Simulation summary

compound	case	functional	remark	initial-state O 1s binding energy relative to the average for oxygen in the defect-free film [eV]
amorphous InGaZnO4	O atom (neighbours In at 2.08 Å (which has 5 O), In at 2.11 Å (5 O), In at 2.14 Å (6 O)), defect-free, quenched sample 4	r²SCAN	not checked against measurements; a learned potential made the glass	-0.42